Simulation summary

low-density non-crystalline InGaZnO₄ (mass density 4.75 g/cm³), O atom (of those within 4 Å) whose 1s level changes most at an O vacancy (charge +2) by LAK ΔSCF on r²SCAN geometries (remark: not checked against measurements; a learned potential made the glass; some sites aren't minima in HSE06; some sites include a lasting rearrangement of the glass) → scatter (1σ) of the core-level O 1s binding-energy shift (over 36 sites) 0.35 eV
a-In–Ga–Zn–O with cation ratio In:Ga:Zn = 1:1:4, O atom (of those within 4 Å) whose 1s level changes most at interstitial H (charge -1) by r²SCAN ΔSCF (remark: not checked against measurements; a learned potential made the glass; some sites include a lasting rearrangement of the glass; most sites probably have a lower form) → scatter (1σ) of the core-level O 1s binding-energy shift (over 24 sites) 0.50 eV
amorphous Ga2O3, hydroxyl's O at an O vacancy holding two H (charge +2) by r²SCAN ΔSCF (remark: a learned potential made the glass) → scatter (1σ) of the core-level O 1s binding-energy shift (over 8 sites) 0.44 eV
a-In–Ga–Zn–O with cation ratio In:Ga:Zn = 2:1:1, O atom (of those within 4 Å) whose 1s level changes most at an O vacancy holding one H (charge -1; with two electrons trapped on metals) by r²SCAN ΔSCF (remark: not checked against measurements; a learned potential made the glass; most sites may ionize in a larger cell; some sites aren't minima in HSE06; some sites include a lasting rearrangement of the glass; most sites are probably less stable than at charge +1) → scatter (1σ) of the core-level O 1s binding-energy shift (over 34 sites) 0.45 eV